At the RPBE level, diffusion of the pair of substitutional Zn and a vacancy on Al sites along the coincidence interface of Al3Sc(111) with O-terminated α-quartz SiO2(0001) (3:4 coincidence cell, rotation angle 30°, SiO₂ strained by 1.7% and 1.7%) (remark: the same calculation in r2SCAN missed its lab check; an idealized interface; a lower structure may exist) shows a barrier height for diffusive migration along [10-1] of 2.49 eV, a barrier height for diffusive migration along [-12-1] of 2.49 eV, a lowest-direction migration energy relative to bulk of 1.56 eV and a migration barrier in the easiest direction minus the bulk's, plus the segregation energy of -0.51 eV.
According to DFT-r2SCAN, vacancy-mediated migration of bismuth in CTa (Fm-3m) (substitutional on the Ta site, paired with V_Ta) (remark: not checked against measurements; a saddle isn't fully relaxed; activation energies built on it missed their lab check) has a barrier to long-range 3D migration of 4.92 eV and a peak energy of the highest impurity–vacancy exchange step, measured from the most strongly bound impurity–vacancy pair of 2.56 eV.